Calculated properties

Crystal & Case & Theory & Remark & Square root of the second central moment of the full EPR spectrum due to In, Ga and H hyperfine interactions [mT] & Residual In, Ga and H hyperfine-induced ESR width without the dominant nucleus (SD of the full spectrum about its centre) [mT] & Effective fraction of the ~150-atom cell over which the spin is delocalised (participation ratio) \\
\hline
amorphous indium gallium zinc oxide with an atomic ratio of In:Ga:Zn = 1:3:6 & O vacancy with one H 2.8 Å away (charge 0; as H on metal; the missing O was bonded to 2 In, 1 Ga and 1 Zn; the metals nearest to the vacant site are In at 1.2 Å, Zn at 1.9 Å, Ga at 2.5 Å, In at 3.2 Å and Zn at 3.4 Å) & HSE06 on r2SCAN geometries & not checked against measurements; a learned potential made the glass; it may ionize in a larger cell; this form is never the stable one in HSE06 & 484.4 & 15.0 & 0.042 \\